F occupying the oxygen site in a-InGaZnO4 cooled from the melt at 270 K/ps, at an O site originally bonded to Ga at 1.84 Å, Zn at 2.05 Å, In at 2.14 Å, Zn at 2.18 Å | HISS (remark: a learned potential made the glass; not checked against measurements; one site in one model) | energy change on filling the oxygen vacancy from ½F2 (charge 0 before and +1 after, Fermi level at the conduction band edge, negative if favourable) -4.46 eV | energy change on filling the oxygen vacancy from ½F2 (charge +2 before and +1 after, Fermi level at the conduction band edge, negative if favourable) -6.18 eV
O-site F dopant in amorphous InGaZnO (In/Ga/Zn = 3/2/1), at an O site originally bonded to Ga at 1.87 Å, Zn at 2.04 Å, Zn at 2.09 Å, In at 2.10 Å | HISS (remark: a learned potential made the glass; not checked against measurements; one site in one model) | energy change on filling the oxygen vacancy from ½F2 (charge 0 before and +1 after, Fermi level at the conduction band edge, negative if favourable) -4.59 eV | energy change on filling the oxygen vacancy from ½F2 (charge +2 before and +1 after, Fermi level at the conduction band edge, negative if favourable) -5.13 eV